Calculated properties

Compound	Case	Functional	Remark	ΔBE(O 1s) relative to the O mean in the defect-free film [eV]
amorphous InGaZnO4 (a-InGaZnO4)	O atom (of a hydroxyl; neighbours Ga at 1.96 Å (which has 5 O), Zn at 2.15 Å (5 O), In at 2.63 Å (4 O); H at 0.965 Å; 0.97 Å from the defect) at interstitial H (charge -1; as a hydroxyl; nearest metals Ga at 2.5 Å, Zn at 2.7 Å, In at 3.0 Å, In at 3.2 Å and Zn at 3.6 Å)	r²SCAN ΔSCF	a learned potential made the glass; metals trap two of the electrons, and in HSE06 such forms are almost never as stable as charge +1; includes a lasting rearrangement of the glass; without the cell's charged background, about 0.2 eV higher per unit of positive charge	1.74